Computed values

Crystal & Symmetry & Case & Method & Remark & Total magnetic moment per atom [μB per atom] \\
\hline
Co3Pt2 & P-3m1 & +0.75% biaxial strain in the (0001) plane & GGA-PBEsol & doubtful & 1.1 \\
Mn2MoNiO6 & R3 & at 6 GPa & HSE & doubtful & 0.8 \\
FePt2Ta & I4/mmm & spins parallel & TM & - & 0.6 \\
Co2MnPdPt2 & P4mm & - & r2SCAN+rVV10 & - & 1.5 \\